## amorphous HfO2 on amorphous SiO2, O vacancy with added 2 H (charge 0; 0.6 Å into the amorphous HfO2 from the interface; nearest its centre are H at 0.8 Å, H at 1.1 Å and Hf at 1.9 Å) in a stack
PBEsol on HSE06 geometries results
remark: atoms' shifts narrowly missed their lab check; one small model of the interface; includes a wider rearrangement of the stack
initial-state Hf 4f binding-energy shift caused by the defect (one atom 1.9 Å from the defect's centre): 0.28 eV
initial-state Si 2p binding-energy shift caused by the defect (one atom 2.2 Å from the defect's centre): 0.24 eV
initial-state O 1s binding-energy shift caused by the defect (one atom 2.7 Å from the defect's centre): 0.26 eV
initial-state O 1s binding-energy shift caused by the defect (one atom 2.9 Å from the defect's centre, the lower in value of 2 sorts there): -0.05 eV
initial-state O 1s binding-energy shift caused by the defect (one atom 2.9 Å from the defect's centre, the higher in value of 2 sorts there): 0.25 eV
initial-state Hf 4f binding-energy shift caused by the defect (one atom 2.9 Å from the defect's centre): -0.11 eV